{"compound": "LiMnF4", "space_group": "I41/amd", "method": "DFT-PBE", "remark": "not the ground state", "atomic volume [Å^3/atom]": 11.8}
{"compound": "GaInSe2", "space_group": "P4/mmm, No. 123", "method": "DFT-PBE", "remark": "doubtful", "⟨v_F⟩ [10⁵ m/s]": 7.848}
{"compound": "Nd4O8PbSr", "space_group": "Amm2, No. 38", "system": "(010) plane strained biaxially by +3%", "method": "DFT-PBE", "longest Pb bond length in the first coordination shell [angstrom]": 2.361, "strain perpendicular to the (010) plane [%]": -1.116}
{"compound": "titanium monoarsenide", "space_group": "P63/mmc, No. 194", "method": "DFT-PBE", "electronic DOS g(E_F) [states/eV per atom]": 0.906, "spin polarization P close to the Fermi level [%]": 5.17, "largest on-site spin moment [μ_B]": 0.167}